GGA-PBEsol predicts that the (010) surface of BaMg5Ga2 (Immm) (12.2 Å film) has a calculated Eg of 0.0 eV.
HSE06 hybrid DFT gives the Pt₇AlGe₂(100) surface (I4/mmm) (thickness t = 4.0 Å) a calculated Eg of 0.0 eV.
HSE06 hybrid DFT predicts that the Rh₅Pt₃(110) surface (P4/mmm) (thickness t = 7.7 Å) has a calculated Eg of 0.0 eV.
HSEsol gives a thin film exposing the (112̄0) face of ordered InP₀.₇₅As₀.₂₅ (slab thickness ca. 10 Å, Miller indices {110} in the underlying cubic lattice, N substitution at the outermost As positions) a calculated Eg of 1.4 eV.
HSE06 hybrid DFT gives PdAgO₂ (C2/m) a calculated Eg of 1.5 eV.
sX-LDA gives the (001) surface of K2NiF4 (I4/mmm) (19.4 Å film) (remark: not the ground state) a calculated Eg of 7.2 eV.
HSE06 hybrid DFT predicts that the (010) surface of MnFe4Ni (Amm2) (4.2 Å film) has a calculated Eg of 0.0 eV.
HSE06 hybrid DFT gives the AuIn(101̄0) surface (P6₃/mmc) (thickness t = 11.2 Å) a calculated Eg of 0.0 eV. Experiment gives bulk AuIn (phase not stated) a band gap of 0 eV (a metal, no gap).
AM05 gives BaSr3Mg2S4Br4 (Amm2) a calculated Eg of 2.5 eV.
mTASK gives the (010) surface of CoAsS (Pca21) (11.0 Å film) a calculated Eg of 0.6 eV. Measurements on bulk CoAsS (cobaltite, Pca21) find a band gap of 0.5 eV.
HSE12s gives the Pd₃CuGa₂(010) surface (Ibam) (thickness t = 6.6 Å) a calculated Eg of 0.0 eV.
HSEsol gives Zr₂C (P3̄m1) a calculated Eg of 0.0 eV.
HSE06 hybrid DFT gives a thin film exposing the (100) face of Pt₂Al (about 11 Å thick, with palladium in place of the outermost platinum) a calculated Eg of 0.0 eV.
PBEsol+SOC predicts that the Pu(100) surface (Fddd) (thickness t = 9.6 Å) has a calculated Eg of 0.0 eV. In the lab, bulk Pu (γ, orthorhombic, Fddd) shows a band gap of 0 eV (metallic, no gap).
r2SCAN meta-GGA predicts that Ru₄Co₃Au₂ (Fmm2) (remark: not the ground state) has a calculated Eg of 0.0 eV.
HISS predicts that the (111) surface of Y6In2C (Fm-3m) (22.4 Å film) has a calculated Eg of 0.0 eV.